We ran rVV10 on a neutral vacancy on the tin sublattice in SnTa3 in P4/mmm (32-atom host supercell, Ta-rich regime) (remark: doubtful: it includes the strain energy of another functional's geometry) and found that its energy of formation is 2.65 eV.
When a neutral Ag vacancy (16-fold site) in SrAg5 in F-43m (24-atom cell, Ag-rich) is calculated with HSE06 (remark: doubtful: it includes the strain energy of another functional's geometry), the energy of formation is 0.64 eV.
We ran r²SCAN+D3(BJ)+SOC on a neutral vacancy on the gallium sublattice in AlGa2Hf2 in P4/mbm (pure-element reservoirs, 40-atom supercell) (remark: doubtful: it includes the strain energy of another functional's geometry) and found that its energy of formation is 2.32 eV.
We ran r2SCAN on a neutral vacancy on the oxygen sublattice (next to 1 Si) in Zn2Si3O8 in C2/m (pure-element reservoirs, 39-atom supercell) and found that its energy of formation is 4.35 eV.
When a neutral platinum-on-zirconium antisite defect in Pt2Zr2Mg in P4/mbm (pure-element reservoirs, 30-atom supercell) is calculated with rev-vdW-DF2 (remark: doubtful: it includes the strain energy of another functional's geometry), the energy of formation is 1.38 eV.
When a neutral Ag-on-Al antisite (next to 7 Ag and 1 Al) in Ca2Ag7Al3 in P2/m (24-atom cell, from the pure elements) is calculated with LDA (remark: doubtful: it includes the strain energy of another functional's geometry), the energy of formation is 0.46 eV.
We ran PBEsol on a neutral vacancy on the gallium sublattice (site 6 of 6) in Ga6PAs2Sb3 in P1 (pure-element reservoirs, 24-atom supercell) and found that its energy of formation is 2.21 eV.
When a neutral vacancy on the aluminum sublattice (next to 11 Al and 1 In) in Al8In in I4/mmm (27-atom host supercell, Al-rich regime) is calculated with PBEsol (remark: doubtful), the energy of formation is 0.48 eV.